When the (11-20) surface of NaSn2As2 [R-3m, #166] (6.1 Å thick) is calculated with PBE, the vacuum work function is 4.37 eV.
We ran PBE on In at the Mg position in ordered Mg0.75Zn0.25S [Pm-3m, #221] (8.33% In-doped) and found that its lattice parameter a is 5.226 Å, its average distance from the dopant site to its 6 nearest neighbors is 2.635 Å and its per-atom volume change ΔV/V_0 is 1.751 %.
When the (100) surface of SiGe5 [I-4m2, #119] (hydrogen-terminated film, 6.0 Å thick) is calculated with r2SCAN, the E_surf with the bulk solid and H2 molecules as reference states is 0.304 J/m².
We ran r2SCAN on a (100)-oriented film of silica (~13 Å thick, outermost O replaced by S) and found that its computed min. direct gap is 1.852 eV.
In experiments on AgGaTe2 (I-42d), the formation enthalpy is -140.2 kJ/mol. We ran SCAN on chalcopyrite silver gallium telluride (remark: doubtful: it includes the strain energy of another functional's geometry) and found that its formation energy is -0.28 eV per atom.
We ran PBEsol on the (100) surface of IrPtO4 [P-421m, #113] (4.6 Å thick) and found that its density of electronic states g(E) within roughly 0.2 eV on either side of the Fermi level is 0.783 states/eV per atom.
We ran PBEsol on the (110) surface of BaFe2S3 [Cmcm, #63] (13.2 Å thick) (remark: doubtful) and found that its density of electronic states g(E) within roughly 0.2 eV on either side of the Fermi level is 0.639 states/eV per atom.
When the (11-20) surface of ferroelectric lithium niobate [R3c, #161] (5.1 Å thick) is calculated with PBEsol, the IP is 6.36 eV.
When an atomically thin sheet of Hf2ZrS6 [P-31m, #162] (layer count 4) is calculated with SevenNet-0+D3(BJ) (machine-learned potential), the cleaving energy is 0.44 J/m².
We ran PBEsol on ordered Cd0.25Mg0.75O [Amm2, #38] and found that its electron effective mass is 0.30 m₀.
When Ta3CN2 [R32, #155] is calculated with LDA, the cell volume per atom is 10.6 Å^3/atom.
When TiGeSi [F222, #22] is calculated with PBEsol, the lattice parameter a is 4.881 Å, the b is 8.356 Å, the unit-cell parameter c is 8.632 Å, the calculated density is 5.606 g/cm^3, the mean NN distance is 2.575 Å and the shortest nearest-neighbor distance is 2.574 Å.
When the (001) surface of MgCuAs [P4/nmm, #129] (12.6 Å thick) is calculated with RPBE (remark: doubtful), the vacuum work function is 3.21 eV.
When SnS2 (P-3m1) is measured, the band gap is 2.27 eV (monolayer). We ran HSE06@PBE on a sheet of 2H-SnS2 [P-3m1] (2 layers) and found that its computed band gap is 2.38 eV.
When In at the Si position (site 2 of 4) in Si6CGe5 [Pmm2, #25] (1 in every 12 substituted) is calculated with rSCAN (remark: doubtful), the cell spin magnetic moment is 0.010 μB and the maximum atom-resolved spin moment is 0.001 μB.
We ran PBEsol on a neutral vacancy on the Sn sublattice in Si3Ge2Sn [P3m1, #156] (24-atom simulation cell) and found that its average outward movement of the atoms coordinating the defect site is -0.506 Å and its maximum change in position of a host atom is 0.648 Å.